formula, symmetry, theory, result, measured
inverse trirutile Cr2WO6, P42/mnm, PBE, theoretical density 6.73 g/cm^3; formation energy ΔEcp relative to the most competing phases 12 meV atom⁻¹; cohesive energy 5.98 eV atom⁻¹, density = 6680 kg/m³
Na4SrSeI4, I-4, r2SCAN, mean atomic volume 33.3 Å3/atom, -
LuCuAs2, P4/nmm, r²SCAN+rVV10, total magnetic moment per atom 0.00 μB/atom, -
Ag2MnF6, P-3m1, HSE06, "calculated smallest direct band-gap energy Eg,dir 3.69 eV", -